{"formula": "Ruddlesden-Popper Sr2CoO4", "xc": "r2SCAN", "net magnetic moment μ [μB/atom]": 0.29}
{"formula": "titanium carbide Ti8C5", "sg": "R-3m, no. 166", "xc": "r2SCAN", "mass density [g cm⁻³]": 4.58, "formation energy ΔE_cp relative to the most competing phases [meV per atom]": 21, "cohesive energy per atom [eV per atom]": 6.66, "density of states at the Fermi energy [per eV per atom]": 0.34}
{"formula": "cubic Ca3AsN", "xc": "r2SCAN+rVV10", "net magnetic moment μ [μB/atom]": 0.00}
{"formula": "Au deposited on Pd(100) at 273 K and 0.001 ML/s", "xc": "PBE barriers and bonds in kinetic Monte Carlo", "log₁₀ of the island number density in cm⁻²": 12.64, "uncovered seed fraction at 1 ML [%]": 2.73}
{"formula": "PdBi2", "sg": "Fm-3m", "xc": "r2SCAN+rVV10", "mass density [g cm⁻³]": 11.22, "cohesive energy per atom [eV per atom]": 3.40, "density of states at the Fermi energy [per eV per atom]": 0.34, "experiment": "PdBi2 (froodite, C2/m): density = 11.5 g/cm³ (synthetic, measured)"}
{"formula": "ScHf2S6", "sg": "R-3m", "case": "(0001) surface", "xc": "r2SCAN", "E_vac − E_F [eV]": 6.50}
{"formula": "scandium palladium antimonide ScPd2Sb", "sg": "Fm-3m, no. 225", "xc": "r2SCAN", "net magnetic moment μ [μB/atom]": 0.00}
{"formula": "zinc beryllium aluminum fluoride ZnBeAlF7", "sg": "P21/m, no. 11", "xc": "r2SCAN", "mass density [g cm⁻³]": 3.21, "cohesive energy per atom [eV per atom]": 4.82}
{"formula": "sodium strontium erbium fluoride NaSrErF6", "sg": "P3, no. 143", "xc": "r2SCAN", "mass density [g cm⁻³]": 5.66, "formation energy ΔE_cp relative to the most competing phases [meV per atom]": 5}
{"formula": "CuAlP2S6", "sg": "P-3", "case": "(0001) surface", "xc": "r2SCAN+rVV10", "semi-local DFT ionization potential (IP) [eV]": 6.46, "electron affinity (semilocal DFT) [eV]": 4.00}
{"formula": "zinc-doped GaSb with a dopant concentration of 10^20.03 cm⁻³, annealed at 400 °C after growth at 675 °C, an anion share of 0.85 and a hydrogen partial pressure of 10^−3 bar", "xc": "HSE (33% exact exchange) defect energies in mass action", "decimal logarithm of the hole number density per cubic centimetre": 20.03, "chemical-potential supersaturation [eV]": -0.312}
{"formula": "Li2Er8H8S9", "sg": "R-3m, no. 166", "xc": "HSE06", "remark": "4f levels left out", "calculated bandgap [eV]": 2.50}
{"formula": "ThPb3", "sg": "Pm-3m", "xc": "PBE", "mass density [g cm⁻³]": 11.89, "formation energy ΔE_cp relative to the most competing phases [meV per atom]": -7, "cohesive energy per atom [eV per atom]": 4.01, "density of states at the Fermi energy [per eV per atom]": 0.85, "experiment": "density = 12.31 g/cm³ (L12, X-ray density, X-ray powder diffraction)"}
{"formula": "surface of Si–NH–Si dimers terminated by H (left) and OCH3 (right), strained by −1 percent", "xc": "PBE", "ΔE(strain + steric) [eV per dimer]": 0.13, "ionization energy [eV]": 3.51}
{"formula": "Ti-Cu-Ga compound TiCuGa2", "sg": "P4/mmm, no. 123", "case": "(111) facet", "xc": "RPBE", "DFT-RPBE adsorption energy E_ads of H [eV]": -0.27}
{"formula": "Ga-doped Si (1.5×10¹³ cm⁻³) under +0.42% strain", "xc": "effective-mass theory with HSE06 parameters and dopant level", "E_bind [meV]": 44.6}
{"formula": "Cu3PS4 (copper thiophosphate)", "sg": "P63mc, no. 186", "xc": "r2SCAN", "mass density [g cm⁻³]": 4.23, "formation energy ΔE_cp relative to the most competing phases [meV per atom]": 17, "cohesive energy per atom [eV per atom]": 3.72}
{"formula": "Pb(HF)(AsF6)2", "sg": "P21/c, no. 14", "xc": "r2SCAN", "mass density [g cm⁻³]": 3.86, "formation energy ΔE_cp relative to the most competing phases [meV per atom]": -16, "cohesive energy per atom [eV per atom]": 3.61}
{"formula": "scandium copper germanide Sc3Cu4Ge4", "sg": "Immm, no. 71", "xc": "r2SCAN", "mass density [g cm⁻³]": 6.53, "formation energy ΔE_cp relative to the most competing phases [meV per atom]": -39, "cohesive energy per atom [eV per atom]": 4.54, "density of states at the Fermi energy [per eV per atom]": 0.20}
{"formula": "La-Y-Ru-Ir compound LaYRu3Ir", "sg": "P-3m1, no. 164", "xc": "PBE", "mass density [g cm⁻³]": 10.79, "formation energy ΔE_cp relative to the most competing phases [meV per atom]": 33, "cohesive energy per atom [eV per atom]": 6.35, "density of states at the Fermi energy [per eV per atom]": 0.92}
{"formula": "strontium magnesium hafnium oxide SrMgHfO4", "sg": "Pmc21, no. 26", "xc": "r2SCAN", "formation energy from the elements [eV per atom]": -3.33}
{"formula": "antiferroelectric lead zirconate", "xc": "r2SCAN", "hydrogenic donor binding energy [meV]": 0.930, "effective Bohr radius of a hydrogenic donor [Å]": 86.9, "static dielectric constant for point-charge screening": 91.8}
{"formula": "1T-hafnium ditelluride", "xc": "r2SCAN+D4", "formation energy from the elements [eV per atom]": -0.99}
{"formula": "perovskite sodium magnesium hydride", "case": "Ca substitutional on Na", "xc": "the study of a defect in HSE06 (on r2SCAN's structures)", "HSE06 donor level below the CBM [eV]": 0.47, "E_A − E_VBM of the defect (HSE06) [eV]": 4.07, "deepest defect level from the nearest band edge (HSE06) [eV]": 0.47}